crystal  system  method  length of the Co–C bond that is cleaved in the reaction [Å]  Co–C Mayer BO (bond cleaved in the reaction)  length of the Si–I bond that is cleaved in the reaction [Å]  Si–I Mayer BO (bond cleaved in the reaction)  r(Co–I) for the bond made in the reaction [Å]  Mayer bond order for the cobalt–iodine bond established in the course of the reaction
product complex (PC) for the ligand exchange Co(CH2CHCH2)(CO)3(g) + SiH2I2(g) → CoI(CO)3(g) + SiH2ICH2CHCH2(g)  singlet  ωB97X-D3(BJ)  2.08  1.20  5.50  0.00  2.56  0.77